Calculated properties

the reaction HCOOH* → COOH* + H* on Rh(111) precovered with 1.9 (MeCp) per nm², 1.57 nm² cell
functional: optB88-vdW//rev-vdW-DF2
remark: the same calculation in rev-vdW-DF2 missed its lab check on clean surfaces' barriers; the clean surface's cell may differ in width; the clean surface's value is doubtful
energy of the transition state less that on the clean surface, both relative to the gas: 0.00 eV

Ir(acac)3* → Ir(acac)2* + acac* on Al-precovered Ir(211) (4.4 Al/nm²), 1.82 nm² cell, acac: acetylacetonate
functional: rev-vdW-DF2
remark: this method missed its lab check on clean surfaces' barriers; DFT didn't follow the whole path; the clean surface's value is doubtful
energy of the transition state less that on the clean surface, both relative to the gas: 0.05 eV